Simulation summary

thorium diphosphate in Pca21, #29 by r2SCAN => ΔE_f -2.97 eV per atom